wurtzite GaN, Zn_Ga–Mn_Ga, charge +1, spin 1, about Cs symmetry, nucleus: Ga with 4 N at 1.93 to 2.02 Å, 3.2 Å from the atom with the most spin, mean of 2 alike by PBEsol on HSE06 geometries → nuclear quadrupole coupling constant (NQCC) of gallium-69 22.8 MHz, Voronoi spin population of the atom 0.010 electrons
monoclinic Ga2O3, vanadium replacing gallium, charge 0, spin 1, on the Ga site with 6 O at a mean 2.00 Å, about Cs symmetry, nucleus: Ga with 6 O at 1.94 to 2.08 Å, 3.11 Å from the atom with the most spin, mean of 2 alike by HSE06 hybrid DFT → nuclear quadrupole coupling constant (NQCC) of gallium-69 11.0 MHz, EFG asymmetry parameter η 0.20, Voronoi spin population of the atom 0.002 electrons, s-orbital spin population in the atom's PAW sphere 0.002 electrons, p-orbital spin population in the atom's PAW sphere 0.001 electrons